| Crystal | System | Functional | Remark | ΔE_bulk of the parent phase relative to the m-phase (P21/c) [meV per cation] |
|---|---|---|---|---|
| unsupported (100) nanosheet comprising 8 cationic layers of t-HfO2 (P42/nmc) | indexed with a = 3.6 Å, b = 3.6 Å, c = 5.2 Å, (1×2) surface cell, unpassivated | one-shot HSE06 on r2SCAN+rVV10 orbitals and geometries | not checked against measurements | 155.5 |
| a free-standing (001) film of 6 cation layers cut from polar orthorhombic (Pca21) ZrO2 | polar axis c, 1×2 cell, with 1 × (OH⁻ added on the positive face and H⁺ added on the negative face) per 53 Å² cell | r2SCAN+rVV10 | not checked against measurements | 34.8 |